DFT results

With HSE06, we obtain for a phosphorus–hydrogen defect pair (P_{S}–H_{i}) in 2H-MoS2 [P6_3/mmc] (2H, expt. lattice, q = 0, defect point group C_3v) a H–P bond length at the defect of 1.402 Å.